1. clean strained-Si (001) surface (2×1, −3.0% in-plane strain), reaction PH3(g) → PH2* + H* (dissociative adsorption) at the two atoms of one dimer (bare Si and bare Si), surface supercell of 2.22 nm²: HSE06-D3(BJ)//r²SCAN+rVV10 (remark: r2SCAN+rVV10 missed its lab check on barriers) activation barrier relative to the adsorbed state 0.89 eV, relative energy of the transition state (zero = separated reactants) -0.57 eV, E_a,rev 1.80 eV
2. a-Si3N4 with an areal density of 4.3 per nm² for NH2 and 4.3 per nm² for NH, reaction N-H* + SiH3Me → N-SiH2Me* + H2 (SiH3Me = methylsilane), supercell area of 1.16 nm²: optB88-vdW//r²SCAN+rVV10 (remark: r2SCAN+rVV10 missed its lab check on barriers; its edge-sharing tetrahedra may be unusually reactive; one patch of a glass that a learned potential made; the slab has a lower form) activation energy from the adsorbed state 1.50 eV, ΔE_TS (vs. separated reactants) 1.01 eV
3. α-cristobalite SiO2(101) surface with a single-silanol density of 4.9 nm⁻², reaction O-SiMe3* + NH3 → O-H* + SiMe3(NH2) (inhibitor's displacement; following O-H* + SiMe3(NMe2) → O-SiMe3* + HNMe2; the grafted Si is bonded to one O of the surface), surface supercell of 1.63 nm²: HSE06-D3(BJ)//r²SCAN+rVV10 (remark: not checked against measurements; a higher saddle may lie on the way) activation barrier relative to the adsorbed state 1.82 eV, relative energy of the transition state (zero = separated reactants) 1.12 eV, backward barrier from the adsorbed products 0.90 eV, overall activation energy, largest rise from any state to a later one, with desorption included 1.82 eV